Calculated properties

tetragonal Ta₂GeC (P4̄m2); PBEsol; volume: 18 Å³/atom